When Ni4CoGeO8 in F-43m (start: r²SCAN+U) is calculated with G₀W₀@r2SCAN+U, the band gap by G0W0 from r2SCAN+U is 1.33 eV, the least direct gap within one spin by G0W0 from r2SCAN+U is 1.56 eV, the splitting of the conduction edge between the spins by G0W0 from r2SCAN+U is 2.41 eV and the splitting of the valence edge between the spins by G0W0 from r2SCAN+U is 0.40 eV.